Simulation summary

CH3CH2I* → CH3CHI* + H* on Ru(0001) precovered with 5.9 CH3/nm², slab cell with a surface area of 1.02 nm² by RPBE//rev-vdW-DF2 (remark: an adsorbed state may be short-lived; the barrier may be too high, as the path starts above the reactants' lowest state) → reverse activation barrier from the separately adsorbed products 0.75 eV